Simulation summary

formula; space group; method; result
LiVTe3O12; P2; r²SCAN; "distance between the nearest vanadium and oxygen atoms 1.86 Å; distance between the nearest tellurium and oxygen atoms 1.90 Å; distance between the nearest lithium and oxygen atoms 1.99 Å"
ZrPt3; P6_3/mmc; r²SCAN; "NN Pt–Pt separation 2.80 Å; distance between the nearest zirconium and platinum atoms 2.84 Å"
TlInCr2O8; P-3m1; r²SCAN; "distance between the nearest chromium and oxygen atoms 1.60 Å; distance between the nearest indium and oxygen atoms 2.13 Å; distance between the nearest thallium and oxygen atoms 2.94 Å"
ordered Hf0.8Zr0.2Co; P4/mmm; r²SCAN; "distance between the nearest hafnium and cobalt atoms 2.73 Å; distance between the nearest zirconium and cobalt atoms 2.78 Å"
V14WRu; Cmmm; r²SCAN; "NN V–V separation 2.55 Å; distance between the nearest vanadium and ruthenium atoms 2.59 Å; distance between the nearest vanadium and tungsten atoms 2.59 Å"
Zr3TaN2; Cmcm; r²SCAN; "distance between the nearest tantalum and nitrogen atoms 2.14 Å; distance between the nearest zirconium and nitrogen atoms 2.24 Å"
MnSb2F12; P-1; r2SCAN+U+rVV10; "distance between the nearest antimony and fluorine atoms 1.85 Å; distance between the nearest manganese and fluorine atoms 2.11 Å"
Na2Hf2SnSe6; C2/m; r2SCAN+rVV10; "distance between the nearest hafnium and selenium atoms 2.68 Å; distance between the nearest tin and selenium atoms 2.92 Å; distance between the nearest sodium and selenium atoms 2.94 Å"
La5AuIn2; Pbam; r²SCAN; "distance between the nearest lanthanum and gold atoms 3.10 Å; distance between the nearest lanthanum and indium atoms 3.34 Å"
Pb2IBrF2; P4mm; r2SCAN+rVV10; "distance between the nearest lead and fluorine atoms 2.52 Å; distance between the nearest lead and bromine atoms 3.18 Å; distance between the nearest lead and iodine atoms 3.36 Å"
LaYCrN4; P2_1/m; r²SCAN; "distance between the nearest chromium and nitrogen atoms 1.69 Å; distance between the nearest yttrium and nitrogen atoms 2.35 Å; distance between the nearest lanthanum and nitrogen atoms 2.55 Å"
Ca2Rh3PdSn4; P-4m2; r²SCAN; "distance between the nearest rhodium and tin atoms 2.57 Å; distance between the nearest palladium and tin atoms 2.63 Å; distance between the nearest calcium and tin atoms 3.43 Å"